Within DFT-HSE06, Al3BN2P2 (space group P-4m2, #115) (under 12 GPa pressure) is found to have a calculated smallest direct gap of 1.109 eV.